Formula	Space group	System	Functional	Strain normal to the (0001) plane [%]
alpha-quartz SiO2	P3121	+0.75% biaxial strain in the (0001) plane	DFT (PBEsol)	-0.082
WS2	P63/mmc	-2% biaxial strain in the (0001) plane	PBE+D3(BJ)	0.657